Computed values

Crystal & Space group & Case & Method & Remark & Result \\
\hline
Ni$_5$Si$_2$ & P2/m & - & DFT-r2SCAN & - & density of states within about 0.4 eV of the Fermi level 0.575 states/eV per atom \\
CeNi$_2$Si$_2$ & I4/mmm & - & rev-vdW-DF2 & - & density of states within about 0.4 eV of the Fermi level 1.815 states/eV per atom \\
BaPt$_2$Zn$_2$ & I4/mmm & neutral Ba monovacancy, periodic cell with 25 atoms & HSE03 & - & density of states within about 0.4 eV of the Fermi level 0.301 states/eV per atom \\
HfZrSe$_2$Te$_2$ & Pm & - & rVV10 & - & density of states within about 0.4 eV of the Fermi level 0.227 states/eV per atom \\
FeNi$_{14}$Si & P4/mmm & neutral Ni monovacancy (site 1 of 5), periodic cell with 32 atoms & DFT-r2SCAN & - & density of states within about 0.4 eV of the Fermi level 0.909 states/eV per atom; spin polarisation near the Fermi level -61.23 %; net spin moment of the cell 22.87 μB; largest spin moment on one atom 3.146 μB \\
V2W3CN4 & Amm2 & O substituting for N (site 3 of 4), 1 in 20 & DFT-PBEsol & doubtful: the average over energy may be far from the value at the Fermi level itself, and can even change the other way & density of states within about 0.4 eV of the Fermi level 0.396 states/eV per atom \\
Fe$_3$Co$_2$Ni$_5$ & P3m1 & Zn dopant on a Co site (next to 6 Co and 6 Ni), dopant: Zn, 12.5% & N12 & - & density of states within about 0.4 eV of the Fermi level 1.351 states/eV per atom; spin polarisation near the Fermi level -33.74 %; net spin moment of the cell 49.27 μB; largest spin moment on one atom 2.361 μB \\
HfZrNb$_2$S$_8$ & C2/m & neutral S monovacancy (site 4 of 4), periodic cell with 24 atoms & vdW-DF & - & density of states within about 0.4 eV of the Fermi level 0.565 states/eV per atom \\
Ti$_2$Fe$_3$Ge$_2$ & R3m & - & DFT (LDA) & - & density of states within about 0.4 eV of the Fermi level 0.976 states/eV per atom; spin polarisation near the Fermi level -38.61 %; largest spin moment on one atom 0.947 μB \\
Mo$_3$Ir & Pm$\bar{3}$n & - & optPBE-vdW & - & density of states within about 0.4 eV of the Fermi level 1.146 states/eV per atom \\
MgTi$_2$Pd$_4$Zn & R$\bar{3}$m & neutral Pd monovacancy (14-fold site), periodic cell with 32 atoms & DFT-HSE06 & - & density of states within about 0.4 eV of the Fermi level 0.579 states/eV per atom \\
HfRhPtAl & I$\bar{4}$m2 & - & DFT-PBEsol & - & density of states within about 0.4 eV of the Fermi level 0.329 states/eV per atom \\
Y3PtGa3 & P-1 & Zn substituting for Ga (next to 1 Ga and 3 Pt), 1 in 12 & r²SCAN+SOC & - & density of states within about 0.4 eV of the Fermi level 0.598 states/eV per atom \\
SrPtAu11 & P-1 & neutral Au vacancy (site 2 of 7), 26-atom cell & vdW-DF3-opt1 & - & density of states within about 0.4 eV of the Fermi level 0.334 states/eV per atom \\
La$_2$LuNiAl$_3$Ge$_2$ & Amm2 & - & DFT-PBEsol & - & density of states within about 0.4 eV of the Fermi level 0.459 states/eV per atom; energy of mixing from Lu3NiAl3Ge2 and La3NiAl3Ge2 in the P-62m structure 5.099 meV/atom \\
RuIrS$_4$ & P2$_1$/c & - & DFT-HSE06 & - & density of states within about 0.4 eV of the Fermi level 0.383 states/eV per atom \\
Ag$_2$In & P$\bar{6}$m2 & Sn dopant on an In site (site 1 of 3), substituted fraction x = 1/16 & DFT-PBEsol & doubtful & density of states within about 0.4 eV of the Fermi level 0.258 states/eV per atom \\
fluorite-type platinum dialuminide & Fm$\bar{3}$m & Zn dopant on an Al site, substituted fraction x = 1/16 & DFT-r2SCAN & - & density of states within about 0.4 eV of the Fermi level 0.374 states/eV per atom \\
rock-salt ScN & Fm-3m & Re substituting for Sc, 12.5% Re & rMS-RPBEl & doubtful: the cells may be in different spin or electronic states, so their differences needn't come from the stated change & density of states within about 0.4 eV of the Fermi level 0.246 states/eV per atom \\
Au$_4$AgCu$_2$Sn$_5$ & P3m1 & - & DFT-r2SCAN & - & density of states within about 0.4 eV of the Fermi level 0.363 states/eV per atom \\
Ti$_2$Pd$_5$Cu & I4/mmm & - & DFT-PBEsol & - & density of states within about 0.4 eV of the Fermi level 1.101 states/eV per atom; spin polarisation near the Fermi level 26.85 %; largest spin moment on one atom 0.357 μB \\
BaSrGe2 & Pmc21 & - & HSEsol & - & density of states within about 0.4 eV of the Fermi level 0.293 states/eV per atom \\
ScZr$_{12}$Al$_3$ & P4/mmm & neutral Al on the Zr site (site 2 of 5), periodic cell with 32 atoms & HSE03 & - & density of states within about 0.4 eV of the Fermi level 0.819 states/eV per atom \\
Pd$_5$AuIn$_4$ & P4/mmm & Cu dopant on an Au site, substituted fraction x = 1/4 & DFT-PBEsol & - & density of states within about 0.4 eV of the Fermi level 0.345 states/eV per atom \\